rhombohedral As3Sb in R3m | PW91 (remark: doubtful: the cell and its end members may not have kept one structure) | mixing energy relative to Sb and As in the R-3m structure: 13.29 meV atom⁻¹